DFT results

Calculations on the reaction Br(g) → Br(surface) on initially bare Si0.5Ge0.5(100), with buckled dimers (p(2×2)), after adsorbing 6.5 Br per nm² (in-plane supercell area: 1.23 nm2) with rev-vdW-DF2//r2SCAN+rVV10 (remark: r2SCAN+rVV10 missed its lab check on metals; one random arrangement of the alloy) yield a mean differential reaction energy over the range from zero to this coverage of -3.18 eV.
With RPBE//r2SCAN+rVV10, we obtain for the reaction Br(g) → Br(surface) on initially bare Cu(110), after adsorbing 8.4 Br per nm² (0.72 nm² cell) (remark: r2SCAN+rVV10 missed its lab check) a mean differential reaction energy over the range from zero to this coverage of -2.30 eV.